Computed values

Calculations on an O atom (bonded to 1 In, 1 Ga and 2 Zn; 2.65 Å from the defect) at an O vacancy holding one H (charge -1; as H on metal; the missing O was bonded to 2 In, 1 Ga and 1 Zn; nearest metals In at 1.6 Å, In at 2.0 Å, Zn at 2.2 Å, Ga at 3.3 Å and Ga at 3.4 Å) in a-InGaZnO4 with DFT (r2SCAN) (remark: such values missed their lab check; a learned potential made the glass; metals trap two of the electrons, and in HSE06 such forms are almost never as stable as charge +1; the sign means little, as η is near 1) yield a quadrupole coupling C_Q of ¹⁷O of 3.70 MHz and a field-gradient asymmetry η of 0.93.